DFT results

1. BaAlCuS3 (space group No. 63): GGA-PBEsol median photon energy hν for optical transitions 5.374 eV
2. Ge2SSeTe2 (space group P2): r2SCAN meta-GGA median photon energy hν for optical transitions 4.075 eV
3. AgH2OCl (space group No. 51): GGA-PBEsol median photon energy hν for optical transitions 8.178 eV
4. Ru2As3Bi (space group Pm): r2SCAN meta-GGA median photon energy hν for optical transitions 2.927 eV
5. GaCl3 (space group No. 2), external pressure of 8 GPa: r2SCAN+D3(BJ) median photon energy hν for optical transitions 9.501 eV
6. CuNbO3 (space group No. 14), under biaxial strain of +2% in the (001) plane: HLE16 median photon energy hν for optical transitions 3.521 eV
7. NaF5 (space group I41/amd), at 5 GPa: r2SCAN meta-GGA median photon energy hν for optical transitions 1.566 eV
8. BaNa2SiS3Se (space group P1): r2SCAN meta-GGA median photon energy hν for optical transitions 6.931 eV
9. Sr3Ga3Si2SbO14 (space group P321): r2SCAN meta-GGA median photon energy hν for optical transitions 11.25 eV
10. Kr (space group No. 225), external pressure of 4 GPa: r2SCAN+D3(BJ) median photon energy hν for optical transitions 13.38 eV
11. Na2CdBr4 (space group No. 65), uniaxially strained by -2.25% along [001], zero transverse strain: rSCAN median photon energy hν for optical transitions 8.838 eV, strain energy per atom 2.582 meV atom⁻¹, uniaxial stress (+ tensile, − compressive) -1.115 GPa
12. SrTaNO2 (space group Pmc21), +2% uniaxial strain along [010], other dimensions held: GGA-PBEsol median photon energy hν for optical transitions 5.566 eV, strain energy per atom 4.385 meV atom⁻¹, uniaxial stress (+ tensile, − compressive) 5.478 GPa
13. pyrite-type GeN2, uniaxially strained by -3% along [111], zero transverse strain: r2SCAN meta-GGA median photon energy hν for optical transitions 9.162 eV, strain energy per atom 16.78 meV atom⁻¹, uniaxial stress (+ tensile, − compressive) -20.63 GPa
14. Ca3Ga2O6 (space group No. 139), -2% strain applied along the [100] axis: TASK median photon energy hν for optical transitions 10.70 eV
15. BiF3 (space group No. 63): G0W0+BSE median photon energy hν for optical transitions 8.307 eV
16. NaCdF3 (space group Pm-3m): DFT-LDA median photon energy hν for optical transitions 10.29 eV
17. Zn3Se2Te (space group No. 119), +3% strain applied along the [100] axis: WC median photon energy hν for optical transitions 4.636 eV
18. NaLi2AcP2 (space group No. 164), -0.8% strain applied along the [0001] axis: r2SCAN meta-GGA median photon energy hν for optical transitions 4.377 eV
19. Ba2TiGeO6 (space group No. 123): r2SCAN meta-GGA median photon energy hν for optical transitions 8.162 eV
20. NaAlW2O8 (space group No. 164), in the unit cell of InAlW2O8: GGA-PBEsol median photon energy hν for optical transitions 7.925 eV
21. BaYbCu2Se2F2 (space group No. 99): HSE06 hybrid DFT median photon energy hν for optical transitions 6.614 eV
22. HgTe (space group P3221), -3.6% uniaxial strain along [0001]: MN12-L median photon energy hν for optical transitions 2.912 eV
23. SrTa2O6 (space group No. 123), under biaxial strain of +2% in the (001) plane: HSE06+BSE median photon energy hν for optical transitions 6.285 eV
24. ordered GaP0.4As0.2Sb0.4 (space group No. 119): GGA-PBEsol median photon energy hν for optical transitions 3.489 eV